Computed values

At the r2SCAN+rVV10 level, B3 magnesium monosulfide shows a separation between the STH level and the top of the valence band of 0.80 eV and a self-trapping energy E$_{ST}$ of a hole of 0.195 eV.

At the DFT (r2SCAN) level, monoclinic wolframite scandium orthoniobate shows a separation between the STH level and the top of the valence band of 1.66 eV and a self-trapping energy E$_{ST}$ of a hole of 0.57 eV.

At the DFT (r2SCAN) level, trigonal barium zinc oxide [No. 152] shows a separation between the STH level and the top of the valence band of 0.78 eV and a self-trapping energy E$_{ST}$ of a hole of 0.277 eV.

At the DFT (r2SCAN) level, orthorhombic F$_5$Tl$_3$ [No. 62] shows a separation between the STH level and the top of the valence band of 2.04 eV and a self-trapping energy E$_{ST}$ of a hole of 0.921 eV.

At the DFT (r2SCAN) level, scheelite-type sodium dysprosium double tungstate [No. 82] shows a separation between the STH level and the top of the valence band of 1.72 eV and a self-trapping energy E$_{ST}$ of a hole of 0.509 eV.

According to DFT (r2SCAN), CF-type calcium monoaluminate has a separation between the STH level and the top of the valence band of 2.09 eV and a self-trapping energy E$_{ST}$ of a hole of 0.731 eV.

At the DFT (r2SCAN) level, CaZnF4 [I41/a] shows a separation between the STH level and the top of the valence band of 4.54 eV and a self-trapping energy E$_{ST}$ of a hole of 1.549 eV.

At the DFT (r2SCAN) level, triclinic Ba$_3$O$_6$Sb$_2$ [No. 2] shows a separation between the STH level and the top of the valence band of 1.31 eV and a self-trapping energy E$_{ST}$ of a hole of 0.614 eV.

According to r2SCAN+rVV10, scheelite strontium tungsten oxide has a separation between the STH level and the top of the valence band of 1.69 eV and a self-trapping energy E$_{ST}$ of a hole of 0.518 eV.

At the DFT (r2SCAN) level, cubic AcGaO$_3$ [No. 221] shows a separation between the STH level and the top of the valence band of 1.23 eV and a self-trapping energy E$_{ST}$ of a hole of 0.426 eV.

At the DFT (r2SCAN) level, pyrochlore-type scandium pyrosilicate shows a separation between the STH level and the top of the valence band of 1.68 eV and a self-trapping energy E$_{ST}$ of a hole of 0.56 eV.

At the r2SCAN+rVV10 level, rhombohedral B$_2$HfO$_6$Sr [No. 148] shows a separation between the STH level and the top of the valence band of 2.23 eV and a self-trapping energy E$_{ST}$ of a hole of 0.869 eV.

At the DFT (r2SCAN) level, monoclinic HoO$_6$TaTi [No. 14] shows a separation between the STH level and the top of the valence band of 2.00 eV and a self-trapping energy E$_{ST}$ of a hole of 0.654 eV.

According to DFT (r2SCAN), Wadsley–Roth Nb$_9$O$_{25}$V has a separation between the STH level and the top of the valence band of 1.72 eV, a self-trapping energy E$_{ST}$ of a hole of 0.56 eV and a depth of the small hole polaron state localised on oxygen of 1.72 eV.

According to r2SCAN+rVV10, cubic magnesium thioindate [No. 227] has a separation between the STH level and the top of the valence band of 0.45 eV and a self-trapping energy E$_{ST}$ of a hole of 0.07 eV.

At the DFT (r2SCAN) level, Ba3SiO5 [I4/mcm] shows a separation between the STH level and the top of the valence band of 1.26 eV, a self-trapping energy E$_{ST}$ of a hole of 0.50 eV and a depth of the small hole polaron state localised on oxygen of 1.26 eV.